First-principles data

## Al₄In₂P₃As₃ (space group P3m1)
PBEsol results
lowest zone-center optical phonon frequency (negative if imaginary): 34.65 1/cm

## Sr₄N₂HI (space group R3̄m)
PBEsol results
remark: without LO-TO splitting
highest-frequency Γ mode without LO–TO splitting: 731 1/cm

## GaLuCO (space group R3̄m)
HSE06 results
calculated lowest direct band-gap energy E_dir: 2.375 eV

## Ag₆IrSc (space group Fm3̄m)
HSE06 results
calculated energy gap: 0.00 eV

## CuO (space group P4₂/mmc), +4.5% equibiaxial strain in (100), other strain components zero
PBEsol results
lowest zone-center optical phonon frequency (negative if imaginary): 170.4 1/cm

## TiSi₃C₄ (space group Amm2), +2.25% uniaxial deformation along [010]
PBEsol results
E(ε) − E(0): 4.705 meV per atom
σ_uniaxial (tensile > 0): 6.166 GPa

## SnAuSb₂ (space group Cmmm)
PET-OMat-S (machine-learned potential) results
volume: 26.7 Å³/atom

## YbRb₂Cl₄ (space group I4/mmm)
PET-OMat-S (machine-learned potential) results
enthalpy of formation: -2.04 eV atom⁻¹